Calculated properties

Compound  Symmetry  System  Functional  Remark  Result  lab value
Al₅Ga₃P₄As₄  P1, no. 1  -  GGA-PBEsol  -  a-axis length 6.964 Å; length of lattice vector b 7.018 Å; c 7.277 Å; mass per unit volume 4.610 g/cm^3; mean nearest-neighbor separation 2.542 Å; shortest As–X distance (X in the first shell) 2.594 Å  -
BiF₄  P1, no. 1  -  r2SCAN+D3(BJ)  -  mass per unit volume 6.616 g/cm^3; mean nearest-neighbor separation 2.056 Å; a-axis length 4.577 Å; length of lattice vector b 4.578 Å; c 7.126 Å; mean distance between the Bi site and its first-shell neighbors 2.080 Å  -
Cs2NaVClF5  I4mm  -  GGA-PBEsol  -  volume per atom 18.8 Å3/atom  -
SrO  P63/mmc  -  r²SCAN  -  mass per unit volume 5.056 g/cm^3; mean nearest-neighbor separation 2.575 Å; a-axis length 3.555 Å; c 6.219 Å; mean bond length between the Sr site and its 6 nearest neighbours 2.575 Å  SrO (Fm-3m): density 5.009 g/cm³ (298 K)
In₃GaAs₂Sb₂  Pm, no. 6  -  MACE-MPA-0 (machine-learned potential)  -  Voigt–Reuss–Hill shear modulus 19.28 GPa; VRH Young's modulus 50.57 GPa; ν_VRH 0.311; H_V (empirical estimate) 2.912 GPa; isotropic aggregate V_P 3.639 km s⁻¹; transverse wave speed c_T in a polycrystalline solid 1.905 km s⁻¹  -
Nb₃MoSe₂Te₆  P3m1, no. 156  -1.5% [11̄00] uniaxial strain, lateral dimensions fixed  DFT-LDA  -  D(E) averaged from about 0.4 eV below to about 0.4 eV above E_F 0.682 states/eV per atom  -
Mn2FeCo  Imm2  -  PBEsol+DMFT  -  maximum long-time d-shell magnetic moment in the paramagnetic phase 2.121 μB; max. instantaneous d moment 2.759 μB  -
Al₇As₃Bi₄  R3m, no. 160  -  PET-OMAD-S (machine-learned potential)  -  volume per atom 27.8 Å3/atom  -
HRhS₂  Pmn2₁, no. 31  -  GW (G0W0 from r2SCAN)  -  computed direct band gap 1.252 eV; median optical transition energy 3.388 eV  -
Mg3Y4Sn  R-3m  -0.8% uniaxial strain along [11-20]  r²SCAN  -  c 26.18 Å; mass per unit volume 4.242 g/cm^3; mean nearest-neighbor separation 3.215 Å; shortest Sn–X distance (X in the first shell) 3.240 Å; maximum first-shell bond length around tin 3.264 Å; average lateral strain 0.225 %  -
In₂PAs  P4̄m2, no. 115  -  GFN1-xTB (tight binding)  -  Voigt–Reuss–Hill shear modulus 18.89 GPa; VRH Young's modulus 51.31 GPa; relative energy vs. the P3m1 polymorph -10.98 meV per atom; ν_VRH 0.358; H_V (empirical estimate) 2.852 GPa; isotropic aggregate V_P 4.089 km s⁻¹  -
Al₄GaN₄As  I4̄m2, no. 119  +1.5% [001] uniaxial strain  GGA-PBEsol  -  refractive index n (λ = 193 nm) 2.079; extinction coefficient k at 193 nm 2.115  -
Ir₂NiCuAl₆  Amm2, no. 38  -  BEEF-vdW  -  D(E) averaged from about 0.2 eV below to about 0.2 eV above E_F 0.335 states/eV per atom  -
Ag₂AuCu₅  Amm2, no. 38  -  EAM (force field)  -  total energy with respect to the Cmmm-ordered phase -10.14 meV per atom  -
Na2SrCdSb2  P-4m2  -  AK13  -  one-third of the trace of the high-frequency dielectric tensor 7.150; static refractive index n(0) averaged over directions 2.674  -
Au₂InBi₂  P2₁/m, no. 11  +1.6% (100) biaxial strain  GGA-PBEsol  doubtful  D(E) averaged from about 0.2 eV below to about 0.2 eV above E_F 0.374 states/eV per atom  -